Calculated properties

Q: What does r2SCAN shifted to the HSE06 gap give for NaMgAsO₄ (I-4)?
A: The RI at 589 nm (polarization ⊥ c) is 1.56 and the refractive index n in the crystallographic c direction at λ = 589 nm is 1.55.

Q: What does r2SCAN+rVV10 give for Ba₃Zn₂As₄ (barium zinc arsenide) (C2/m)?
A: The elastic constant C46 is 7.3 GPa.

Q: What does r2SCAN give for half-Heusler MnIrSb (F-43m)?
A: The Mn local moment is 3.80 μ_B, the Ir local moment is -0.16 μ_B and the Sb local moment is -0.09 μ_B.

Q: What does r2SCAN shifted to the HSE06 gap give for Ba2DyOsO6 (Fm-3m) (remark: 4f levels left out)?
A: The refractive index n (λ → ∞) is 2.22, the electronic part of the relative permittivity (ε_el) is 4.91, the index of refraction at 589 nm is 2.37, the direct absorption edge (α = 1 μm⁻¹) is 2.79 eV, the calculated absorption onset energy minus bandgap is 0.90 eV and the direct absorption edge (α = 10 μm⁻¹) is 2.88 eV.

Q: What does r2SCAN give for γ-Ba₄Ta₂O₉ (P6₃/m)?
A: The shear modulus is 34.7 GPa, the Young's modulus is 91.4 GPa, the Poisson's ratio ν is 0.32, the density ρ is 6.59 g cm⁻³, the modulus of hydrostatic compression is 81.1 GPa and the universal anisotropic index is 0.09.

Task: estimate the r2SCAN result for CuSc₆Se₃S₂ (C2/m).
Answer: Cu 3d orbital occupancy per atom 9.6, occupied Cu 3d band centre relative to E_F -3.67 eV, Sc 3d orbital occupancy per atom 2.0, occupied Sc 3d band centre relative to E_F -2.83 eV, Se 4p orbital occupancy per atom 4.8 and occupied Se 4p band centre relative to E_F -4.81 eV

Q: What does r2SCAN give for SrIrSiO6 (P312)?
A: The energy offset ΔE to the next same-spin valence band is 0.16 eV.

Q: What does r2SCAN+U+rVV10 give for CsCdTiCl₆ (cesium cadmium titanium chloride) (C2)?
A: The mean net atomic charge of Cs from Bader analysis is 0.90 e, the mean net atomic charge of Cd from Bader analysis is 1.23 e, the mean net atomic charge of Ti from Bader analysis is 1.94 e and the mean net atomic charge of Cl from Bader analysis is -0.68 e.

Task: estimate the r2SCAN+rVV10 result for Cs₂MgTiS₄ (cesium magnesium titanium sulfide) (Fddd).
Answer: electric field gradient V_zz at Cs 7.14 ×10²¹ V/m², asymmetry parameter of the electric field gradient at Cs 0.64, magnitude of e²qQ/h at the Cs site 0.592 MHz, highest NQR transition frequency for Cs 0.121 MHz, electric field gradient V_zz at Mg -1.37 ×10²¹ V/m² and asymmetry parameter of the electric field gradient at Mg 0.26

Q: What does r2SCAN give for Ca₈AgAl₂ intermetallic (Immm)?
A: The electric field gradient V_zz at Ag is -10.7 ×10²¹ V/m², the asymmetry parameter of the electric field gradient at Ag is 0.80, the electric field gradient V_zz at Al is -1.22 ×10²¹ V/m², the asymmetry parameter of the electric field gradient at Al is 0.62, the magnitude of e²qQ/h at the Al site is 4.32 MHz and the highest NQR transition frequency for Al is 1.22 MHz.

Task: estimate the r2SCAN+U result for TlCoF₄ (thallium cobalt fluoride) (C2/c).
Answer: volume per atom 14.6 Å^3/atom

Task: estimate the r2SCAN result for BiGaRh₂S₆ (bismuth gallium rhodium sulfide) (P2₁/m).
Answer: convex hull distance ΔE_hull 3 meV atom⁻¹, E_coh 3.99 eV per atom, density ρ 5.61 g cm⁻³ and ΔH_f (incl. SOC) -0.595 eV per atom